| Formula | Symmetry | Case | Theory | Remark | Result |
|---|---|---|---|---|---|
| SrMgAu$_{2}$Ga$_{2}$ | P$\bar{3}$m1 | (10$\bar{1}$0) facet, 11.6 Å film | r2SCAN | doubtful | density of states within about 0.2 eV of the Fermi energy 0.480 states/eV per atom |
| TiWPt$_{2}$Si$_{4}$ | P4/mmm | point defect $\mathrm{Ti_{Pt}}^{0}$ (next to 2 Pt, 8 Si and 4 W), 32-atom cell, from the pure elements | MACE-MPA-0 (machine-learned potential) | - | E$_{form}$ 0.1 eV |
| pyroxene-type iron metagermanate | - | (001) facet, 10.0 Å film | PBEsol | - | magnetization M 0.8 μB/atom |
| copper(I) tetracyanoborate (CuBC$_{4}$N$_{4}$) | P$\bar{4}$3m | - | GW (G0W0 from r2SCAN) | - | calculated band-gap energy 5.0 eV |
| BaSn$_{2}$Ge$_{2}$ | I4/mmm | point defect $\mathrm{Ca_{Ba}}$, 1 in 5 | PBEsol | doubtful | substitution energy 1.0 eV |
| La2Pd3AgP4 | P-4m2 | - | PET-MAD-S 1.6 (machine-learned potential) | - | stiffness matrix element C44 30.49 GPa; Poisson's ratio (Hill) 0.367 |
| CoAl5 | I4/mcm | - | OFR2 | - | density of states within about 0.4 eV of the Fermi energy 0.316 states/eV per atom |
| Zn$_{2}$SnSiP$_{4}$ | C2 | - | PBEsol | - | hole eff. mass (directional harmonic avg.) 0.224 m0; mixing enthalpy with respect to I$\bar{4}$2d ZnSnP$_{2}$ and I$\bar{4}$2d ZnSiP$_{2}$ 7.481 meV per atom |